First-principles data

| compound | symmetry | system | functional | remark | result | observed |
|---|---|---|---|---|---|---|
| Zn2HfZrN4 | P2/m, no. 10 | - | r²SCAN | - | frequency of the lowest Γ-point optical mode (negative values denote imaginary frequencies) 49.93 cm-1; direction-averaged optical dielectric constant 8.583; static refractive index n(0) averaged over directions 2.930 | - |
| Mg3OSe2 | Immm, no. 71 | - | HSE06 | - | calculated band gap 2.00 eV | - |
| Mg2SnSiAs4 | I-4, no. 82 | - | GLLB-SC | - | calculated smallest valence-to-conduction band gap at the same k-point 2.177 eV | - |
| Zn3PrBi2 | P-3m1, no. 164 | biaxially strained by +1.2% in the (0001) plane | PET-OMat-S (machine-learned potential) | - | E(ε) − E(0) 1.306 meV per atom; average in-plane normal stress (+ tensile, − compressive) 0.684 GPa | - |
| ScInS2 | R3m | - | LDA | - | formation energy -1.43 eV/atom | - |
| Sc4Bi3Se | Cmmm, no. 65 | Immm atomic arrangement with 42% mixed pairs | PBEsol | - | calculated band gap 0.00 eV | - |
| InGa4P4Sb | Imm2, no. 44 | - | r²SCAN | doubtful | electron effective mass m* 0.09 m₀ | - |
| Ga6P2NSb3 | P3m1, no. 156 | - | SevenNet-0 (machine-learned potential) | - | formation energy -0.08 eV/atom | - |
| Ag5Al3 | C2/m, no. 12 | - | HSE06 | - | formation energy -0.05 eV/atom | - |
| C6H11NO2 | P-1, no. 2 | [010] axis strained uniaxially by +1.5% | rVV10 | doubtful: a label or description may not fit the structure that was computed | electron effective mass m* 2.67 m₀ | - |
| Ru4Rh3Co | Pm, no. 6 | - | PBEsol | - | formation energy 0.05 eV/atom | - |
| NaBBr4 | Cmcm, no. 63 | - | r²SCAN | - | cell volume per atom 30.3 Å³ per atom | - |
| ordered Cd0.5Hg0.5S | Pna21, no. 33 | biaxially strained by +0.75% in the (001) plane | r²SCAN | - | electron effective mass m* 0.09 m₀ | - |
| ScSb3Se4Te2 | Cm, no. 8 | [010] axis strained uniaxially by -1% | LDA | - | electron effective mass m* 0.29 m₀ | - |
| PtCo2CuRuAl5 | Cm, no. 8 | [010] axis strained uniaxially by +1.5% | EV93 | - | electronic density of states near the Fermi level (within about 0.2 eV) 0.616 states/eV per atom | - |
| NiCo3Ge3Si | R3, no. 146 | biaxially strained by -1.6% in the (10-10) plane | HSE06 | - | cell volume per atom 11.4 Å³ per atom | - |
| CBrAs | R3m, no. 160 | - | r²SCANh | - | calculated smallest valence-to-conduction band gap at the same k-point 4.004 eV | - |
| Zr3Pt2NiSi3 | P3m1, no. 156 | - | PET-OMat-S (machine-learned potential) | - | frequency of the lowest Γ-point optical mode (negative values denote imaginary frequencies) 74.36 cm-1 | - |
| ZrTiPd2Si2 | R3m, no. 160 | biaxially strained by +1.6% in the (11-20) plane | PBEsol | - | m_h* (harmonic average over directions) 0.738 m₀; median optical excitation energy 2.537 eV; E(ε) − E(0) 6.873 meV per atom; average in-plane normal stress (+ tensile, − compressive) 3.940 GPa | - |
| AgF2 | Cmce, no. 64 | - | r²SCAN+D3(BJ) | - | unit cell dimension a 5.682 Å; lattice parameter b 5.621 Å; unit-cell edge length c 5.193 Å; density ρ 5.840 g/cm³; mean nearest-neighbour (NN) spacing 2.082 Å; minimum first-shell coordination distance d_min of Ag 2.082 Å | AgF2 (orthorhombic, Pbca): density 5.942 g/cm³ |
| ZrTiGe2Se2 | P4mm, no. 99 | - | PET-MAD-S 1.6 (machine-learned potential) | without LO-TO splitting | ω_max(Γ) 280 cm-1 | - |
| IrAuF6 | R-3, no. 148 | - | BLYP | - | maximum atom-resolved spin moment 0.974 Bohr magnetons | - |
| Hf2Se3 | C2/m, no. 12 | - | SevenNet-0 (machine-learned potential) | - | G_VRH 27.31 GPa; Young's modulus (Voigt–Reuss–Hill average) 71.56 GPa; ν_VRH 0.310; v_L (polycrystal) 3.365 km/s; transverse sound velocity v_t of the polycrystalline aggregate 1.765 km/s; θ_D from elastic constants 208.2 K | - |
| ordered In0.5Ga0.5P | P3m1, no. 156 | - | revPBE0 | - | cell volume per atom 23.2 Å³ per atom | - |
| Bi3RuAl2O9 | P-3m1, no. 164 | - | SevenNet-l3i5 (machine-learned potential) | - | frequency of the lowest Γ-point optical mode (negative values denote imaginary frequencies) -208.1 cm-1 | - |
| B3N2P | Fmm2, no. 42 | - | r²SCAN+D3(BJ) | - | unit cell dimension a 2.704 Å; lattice parameter b 7.099 Å; unit-cell edge length c 14.40 Å; density ρ 2.197 g/cm³; mean nearest-neighbour (NN) spacing 1.509 Å; minimum first-shell coordination distance d_min of P 1.747 Å | - |
| C4H5N3O2 | P1, no. 1 | at 6 GPa | HSE06+D3(BJ) | without LO-TO splitting | ω_max(Γ) 3307 cm-1 | - |
| Ti2VSn | Cmcm, no. 63 | - | r²SCAN | - | formation energy -0.27 eV/atom | - |
| MgGeO3 | R32 | - | r²SCAN | - | C33 386.9 GPa; C44 109.4 GPa; ν_VRH 0.260; v_L (polycrystal) 8.311 km/s; transverse sound velocity v_t of the polycrystalline aggregate 4.731 km/s; θ_D from elastic constants 736.7 K | MgGeO3 (ilmenite structure, R-3): longitudinal speed of sound 7.97 km/s (polycrystal), transverse speed of sound 4.21 km/s (polycrystal) |
| TiIrSi | Pnma, no. 62 | at 10 GPa | rSCAN | - | electronic density of states near the Fermi level (within about 0.4 eV) 0.578 states/eV per atom | - |
| Li4CuBr5 | R3m, no. 160 | [11-20] axis strained uniaxially by +1% | r²SCAN | - | electron effective mass m* 0.38 m₀ | - |
| LiCdBr3 | C2/m, no. 12 | - | PBEsol+D3(BJ) | - | calculated band gap 2.68 eV | - |